[DFT-HSE06] a-Al2O3/a-InGaZnO4 interface with a nearby oxygen vacancy, 3-coordinated site (all Al) in amorphous Al2O3, 5.1 Å away from interface 2 (remark: one site in one model; one charge is only metastable; includes a wider rearrangement of the stack; not converged with the cell's size; a lower structure may be missing; this method missed its lab check): (+2/0) charge transition level above the VBM of amorphous Al2O3 = 3.68 eV, E_CBM(a-Al2O3) − ε(+2/0) = 1.76 eV
[DFT-r2SCAN] a-Al2O3/a-SiO2 interface with a nearby oxygen vacancy, 3-coordinated site (all Al) in amorphous Al2O3, 2.6 Å away from interface 1 (remark: one site in one model; one charge is only metastable; the glass itself may hold the carrier; not converged with the cell's size; the same calculation in HSE06 missed its lab check): (0/-2) charge transition level above the VBM of amorphous Al2O3 = 4.59 eV
[DFT-HSE06] O vacancy near the Al2O3/4H-SiC(0001) interface, 0.5 Å into the amorphous Al2O3 from interface 2, the C face, (000-1), of 4H-SiC against Al2O3, at a site bonded to 1 Al + 1 C (remark: one site in one model; a metastable level; includes a wider rearrangement of the stack; the carrier is trapped on other atoms nearby; not converged with the cell's size; this method missed its lab check): (-1/-2) charge transition level above the VBM of amorphous Al2O3 = 3.58 eV, E_CBM(a-Al2O3) − ε(-1/-2) = 1.86 eV
[DFT-HSE06] a Si dangling bond (backed by two Si and one O) near the interface of Al2O3 on Si(001), 0.6 Å into the Si from interface 1, the upper (001) face of Si against Al2O3 (remark: one site in one model; this method failed its lab check): (0/-1) charge transition level above the VBM of amorphous Al2O3 = 3.13 eV, E_CBM(a-Al2O3) − ε(0/-1) = 2.31 eV
[DFT-HSE06] an O vacancy near the interface of amorphous Al2O3 on β-Ga2O3(-201), 6.0 Å into the β-Ga2O3 from interface 2, at a site bonded to 4 Ga (remark: one site in one model; a metastable level; this method missed its lab check): (+1/0) charge transition level above the VBM of amorphous Al2O3 = 2.11 eV, E_CBM(a-Al2O3) − ε(+1/0) = 3.32 eV